With r2SCAN on HSE06 geometries, we obtain for Cl on O's site next to a vacancy of Al in α-Al2O3 (R-3c) (charge -1, spin 1/2, about C1 symmetry, nucleus: Al with 6 O at 1.76 to 2.08 Å, 1.95 Å from the atom with the most spin) an aluminum-27 nuclear quadrupole coupling eQV_zz/h of -5.08 MHz and a spin-up minus spin-down electron count in the atom's Voronoi cell of -0.006 electrons. Calculations on Mg replacing Al in wurtzite aluminum nitride (P63mc, No. 186) (charge 0, spin 1/2, about C3v symmetry, nucleus: Al with 4 N at 1.84 to 1.91 Å, 3.78 Å from the atom with the most spin, mean of 6 alike) with PBEsol on HSE06 geometries (remark: the sign means little, as η is near 1) yield an aluminum-27 nuclear quadrupole coupling eQV_zz/h of -3.60 MHz.